At the HSE06 on r2SCAN geometries level, an In atom (with a share of the trapped electrons; neighbours O at 2.13, 2.16, 2.23, 2.31 and 2.45 Å; nearest metal Ga at 2.72 Å; 1.86 Å from the defect) at an O vacancy (charge 0; the missing O was bonded to 2 In and 1 Ga; nearest metals Ga at 1.7 Å, In at 1.9 Å, In at 2.4 Å, In at 3.0 Å and Ga at 3.1 Å) in amorphous In-Ga oxide (In:Ga = 2:1) (remark: such values missed their lab check, which had only other elements; a learned potential made the glass) shows an indium-115 quadrupolar coupling C_Q of 337 MHz and an electric-field-gradient (EFG) asymmetry η of 0.36.